DFT results

Formula & Symmetry & Case & Functional & Remark & Result \\
\hline
(0001) face of ruthenium with 25% of its hcp hollows filled by oxygen in a 2×2 superstructure & - & surface Ru atom (bonded to 9 Ru, and to Cl of the adsorbate; 1.2 Å below the adsorbate-free surface's top heavy atom; one of 3 alike) beside reacted MoOCl4 (split into Cl3MoO (on O and Ru) and Cl (on Ru)), adsorbed at a surface density of 0.99 × 10¹⁴ per cm² & r²SCAN on r²SCAN+rVV10 geometries & other products may be lower & ground-state Bader charge of Ru 0.13 e; Bader atomic charge q(Ru) in the core-hole final state, hole charge counted -0.17 e; max–min spread in initial-state Ru 3d5/2 chemical shifts among like atoms 0.07 eV \\
the reaction MoO(CH3)Cl2* → Mo(CH3)Cl2* + O* on Mo(110) & - & - & optB88-vdW//rev-vdW-DF2 & the same calculation in rev-vdW-DF2 missed its lab check; a bond is so stretched that an adsorbate may be little more than its pieces; an earlier saddle may be higher; further bonds break past the saddle & reaction barrier measured from the adsorbed reactant 0.13 eV \\
α-cristobalite SiO2(101) slab bearing 4.9 single silanols (≡Si-OH) per square nanometer of surface & - & band of the antisymmetric C-H stretch of CH2 bonded to two C (mixed with the antisymmetric C-H stretch of CH2 bonded to C and Si; one mode per cell) at the reacting site after the step O-H* + Si(nPr)Cl3 → O-Si(nPr)Cl2* + HCl, supercell cross-section 1.6 nm² & r²SCAN+rVV10 & the product may have lower forms & average length of the stretching bonds 1.096 Å; Cartesian harmonic force constant k coupling the two atoms along their bond 29.1 eV/Å²; contribution of the assigned motion to the band 46 % \\
chromium–selenium neutral-atom pair in isolation & - & lowest-energy spin-unrestricted solution found & scalar-relativistic CCSD(T) & unlike r2SCAN's & excess of α over β electrons at an interatomic distance of 0.7 Å 0.00; excess of α over β electrons at an interatomic distance of 1 Å 0.00; excess of α over β electrons at an interatomic distance of 1.5 Å 2; excess of α over β electrons at an interatomic distance of 1.6 Å 2 \\
aqueous conversion of [Bi(OH)3] (trigonal pyramidal, singlet) to [Bi(OH)3(H2O)] (seesaw, singlet) & - & water gained or lost referenced to the liquid & LC-ωPBE-D3(BJ)/SMD//B3LYP-D4 with no outer waters & not checked against measurements & change in standard Gibbs free energy at 25 °C 11.0 kJ/mol \\
Si DB backed by three O atoms near the Si0.75Ge0.25(001)/SiO2 interface, Si0.75Ge0.25 strained to Si & - & 3.6 Å into the amorphous SiO2 from interface 2, total charge +1, reaction: Si-H + H on an anion → bare Si + H2 & HISS & one path at one site in one model; the same calculation in HSE06 missed its lab check & forward reaction barrier 0.85 eV; back-reaction barrier, Eb,rev 0.43 eV; EFS − EIS 0.42 eV \\
aqueous conversion of [Ti(C4H5O4)(OH)3(H2O)] (distorted octahedral, singlet, ligand bound by 2 carboxyl O, protonated at carboxyl O) to [Ti(C4H4O4)(OH)2(H2O)] (trigonal bipyramidal, singlet, ligand bound by 2 carboxyl O) & - & balanced by liquid water; ligand, in any protonation state: succinate & ωB97M-V/SMD//B3LYP-D4 with no outer waters & not checked against measurements & change in standard Gibbs free energy at 25 °C 17.0 kJ/mol \\
4H-SiC & - & nitrogen at an interstitial site paired with substitutional nitrogen on the carbon site, 4H polytype, charge +1, spin 1/2, on the quasi-cubic site of C, about Cs symmetry, nucleus: N with 4 Si at 1.85 to 1.92 Å, part of the defect, 3.78 Å from the atom with the most spin & r²SCAN on HSE06 geometries & - & ¹⁴N nuclear quadrupole coupling constant -1.00 MHz; Voronoi spin population of the atom 0.012 electrons \\
Hf4CuSi4 & C2/m & r2SCAN structure, axes b < c < a & LAK + Boltzmann transport with a constant mean free path & the same calculation in r2SCAN missed its lab check & orientation-averaged normal Hall coefficient at 295 K (low field, negative for n-type conduction) 6.37 ×10⁻¹⁰ m³/C \\
pristine AlN(10-10) & - & F atom (bonded to Al of the surface) of reacted CF2 (split into CF (on Al and N) and F (on Al)), adsorbed at a surface density of 1.08 × 10¹⁴ per cm² & PBEsol ΔSCF on r²SCAN+rVV10 geometries & its lab check passed, but had no case like this; other products may be lower & F 1s core-level binding energy (CLBE, from the surface's pre-adsorption vacuum level, aligned to one measured peak) 689.17 eV \\
InGaZnO4 (amorphous, low density, 5.53 g/cm³) & - & In atom (bonded to 6 O; 3.55 Å from the defect) at interstitial H (charge -1; as a hydroxyl; nearest metals Zn at 2.5 Å, Zn at 2.5 Å, In at 2.6 Å, Ga at 2.7 Å and Ga at 2.9 Å) & DFT-r2SCAN & such values missed their lab check, which had only other elements; a learned potential made the glass; metals trap two of the electrons, and in HSE06 such forms are almost never as stable as charge +1 & indium-115 quadrupolar coupling C_Q 224 MHz; electric-field-gradient (EFG) asymmetry η 0.76 \\
Cu & #225 & Sc substituting for Cu at the (111) coherent twin boundary & DFT-r2SCAN & this method missed its lab check & change in fault energy per 1% of sites, estimated for a dilute random solid solution -0.7 mJ/m² \\
pristine TiN(100) & - & MoCl5 adsorbed on a full inhibitor layer of acetic acid (bound by AcOH → C2H3O2* + ½ H2; 5.6 per nm²), 1.78 nm² surface unit cell, gas-phase pressure of 10 Pa & transition-state theory on rev-vdW-DF2//r²SCAN+rVV10 & not checked against measurements; each molecule is taken to wait as the bound ion; the adsorbed precursor is ionized, so this holds only at about one per cell; with estimated vibrations & base-10 logarithm of the equilibrium fractional coverage of the intact adsorbate at 400 °C, without reactions -2.9 \\
a-InZnO (In:Zn = 1:1) & - & In atom (bonded to 5 O; 2.83 Å from the defect) at an O vacancy (charge 0; the missing O was bonded to 3 In and 1 Zn; nearest metals In at 2.0 Å, In at 2.4 Å, Zn at 2.6 Å, In at 2.8 Å and Zn at 3.4 Å) & HSE06 on r²SCAN geometries & such values missed their lab check, which had only other elements; a learned potential made the glass; the sign means little, as η is near 1 & indium-115 quadrupolar coupling C_Q -367 MHz \\
diamond cubic Si & Fd-3m & interstitial Hf, charge +2, spin 1, about C3v symmetry, nucleus: Si with 4 Si at 2.34 to 2.45 Å and 1 Hf at 2.85 Å, 2.85 Å from the atom with the most spin, mean of 3 alike & DFT-HSE06 & the ground state is unsure; the isotropic part lacks core polarization & smallest-magnitude principal value of the ²⁹Si hyperfine tensor 1.23 MHz; intermediate-magnitude principal value of the ²⁹Si hyperfine tensor 1.90 MHz; ²⁹Si A-tensor eigenvalue of greatest magnitude -18.2 MHz \\
h-BN-like GaN with 25% Dy substitution on the cation sublattice, layers constrained to be planar & - & zero stress, one Ga36Dy12N48 special quasirandom structure (SQS) & HSE06 on r²SCAN+rVV10 geometries & not checked against measurements; 4f levels left out & VBO vs. wurtzite phase, anion-site alignment 0.73 eV; conduction band minimum relative to that of the wurtzite phase, anion-aligned -0.15 eV \\
aqueous cleavage of the Si-H bond of Si(SiH3)(PH2)(OH)-H (a cluster model of silicon with phosphorus) by HF & - & 3 extra explicit H2O, [etchant] = 1 M, associative pathway & ωB97M-V/C-PCM//B3LYP-D4 & this method missed its lab check & overall free-energy barrier ΔG‡ (25 °C, largest climb from the reactants or any earlier minimum) 69.6 kJ/mol; log10 of the per-bond transition state theory rate in s⁻¹ at 25 °C in 1 M etchant 0.6 \\
Al2Y & #227 & oxygen at an interstitial site & r²SCAN + defect scattering theory & not checked against measurements & specific residual resistivity (dilute limit) 32.5 μΩ cm per at.% \\
polar orthorhombic HfO2 & #29 & magnesium at an interstitial site, μi = μi(pure element) for every species & rev-vdW-DF2 with HSE06 band edges & a lower state may be missing; not checked against measurements & energy of defect formation with the Fermi level at the gap centre 1.42 eV; stable charge state q at midgap EF 2 e \\
MgO & #225 & substitutional lithium on the magnesium site, most stable configuration of each charge state & DFT-HSE06 & the supercell may bias an open shell's anisotropy; it may have changed its form; not checked against measurements & defect level (+1/0) above Ev with +2% biaxial strain in the (001) plane, in the energetically preferred orientation 0.063 eV \\
Si2ON2 & #36 & substitutional cerium on the silicon site & DFT-r2SCAN & the spin is unsure & unpaired-electron count n_unp at a net charge of +1 1; unpaired-electron count n_unp at a net charge of 0 0.0; unpaired-electron count n_unp at a net charge of -1 1; unpaired-electron count n_unp at a net charge of -3 1; Ce site-projected magnetic moment inside the PAW augmentation sphere, defect charge -1 0.97 μ_B; Ce site-projected magnetic moment inside the PAW augmentation sphere, defect charge -3 0.97 μ_B \\
0.25 ML O(fcc)/Ir(111)-(2×2) & - & surface O atom (bonded to Ir, and to C of the adsorbate; 0.8 Å above the adsorbate-free surface's top heavy atom) beside reacted acetic acid (split into C2H3O (on Ir and O) and OH (on Ir)), adsorbed at a surface density of 0.98 × 10¹⁴ per cm² & PBEsol ΔSCF on r²SCAN+rVV10 geometries & other products may be lower & O 1s core-level binding energy (CLBE, Fermi-level reference, aligned to one measured peak) 531.26 eV \\
the gas-phase dissociation HfCl4(PMe3)⁺ → HfCl3(PMe3) + Cl⁺ & - & - & ωB97M-V//ωB97X-D3(BJ) & not checked against measurements & reaction energy for dissociation at 0 K 9.60 eV \\
anatase TiO2 & - & phosphorus at an interstitial site & DFT-r2SCAN & - & r_min(P–O), charge state q = +5 1.57 Å \\
loss of one H atom from adsorbed IrH(PF3) to the Al/Ir-terminated IrAl(110) surface, leaving Ir(PF3)* and H* & - & - & RPBE//rev-vdW-DF2 & - & reaction barrier measured from the adsorbed reactant 0.39 eV \\
CoSi(210) slab & #198 & outer planes as cut: Co/Si/Si/Co at depths of 0.0/0.1/0.2/0.3 Å & r²SCAN+rVV10//rev-vdW-DF2 & not checked against measurements & E_surf 3.12 J/m² \\
water attack on a Si(OH)3-CH2SiH3 cluster representing SiC or SiCO with Si–C bond rupture in aqueous medium & - & 1 further explicit water, in pure water, direct path with no adduct & ωB97M-V/C-PCM//B3LYP-D4 & this method missed its lab check & overall free-energy barrier ΔG‡ (25 °C, largest climb from the reactants or any earlier minimum) 197.4 kJ/mol; log10 of the Eyring rate constant per bond (s⁻¹) in pure water at 25 °C -21.8 \\
short-circuited RuAl(110)/Hf0.5Zr0.5O2(001)/RuAl(110) capacitor with a ferroelectric Pca2_1 film & - & 8 cation planes thick, ordered alloy, CsCl-type RuAl strained to fit the film, abrupt single-domain model, polarization counted from cubic fluorite, at the interface that the polarization points toward & r²SCAN+rVV10 & not checked against measurements; the film reconstructed here & areal number density of film O to electrode Al contacts 5.0 per nm²; d_min(O_film–Al_electrode) 1.83 Å; average contact length d_avg from oxygen in the film to aluminum in the electrode 1.91 Å; areal number density of film O to electrode Ru contacts 7.6 per nm²; d_min(O_film–Ru_electrode) 2.16 Å; average contact length d_avg from oxygen in the film to ruthenium in the electrode 2.33 Å \\
Pt(111) surface carrying 5.0 adsorbed chlorine atoms per nm², with no termination before adsorption & - & 0.80 nm^2 surface supercell & r²SCAN+rVV10 & from a provisional projection; r2SCAN+rVV10's magnetism here may be an artefact & mean Cl-Pt ICOHP for added chlorine bonded to 2 Pt -2.09 eV; ICOBI-derived mean bond order of Cl–Pt bonds formed by added Cl having 2 Pt in the first coordination shell 0.31 \\
the gas-phase ion-pair formation e⁻ + BHMe2 → BMe2⁺ + H⁻ + e⁻ & - & - & PBE0-D3(BJ)//ωB97X-D3(BJ) & not checked against measurements & Eth (thermochemical, 0 K) 9.72 eV \\
zinc–indium neutral-atom pair in isolation & - & lowest electronic state found, interaction energy divided by the bare nuclear Coulomb repulsion & scalar-relativistic r²SCAN & not checked against measurements & screening function at r = 0.3 Å 0.129; screening function at r = 0.35 Å 0.101; screening function at r = 0.4 Å 0.0807; screening function at r = 0.45 Å 0.0653; screening function at r = 0.5 Å 0.0517; screening function at r = 0.6 Å 0.0331 \\
zinc-blende ZnSe & F-43m & interstitial Ru & DFT-HSE06 & a lower state may be missing; this method missed its lab check & highest stable charge state 2 e; lower limit of the stable charge states 0.00 e \\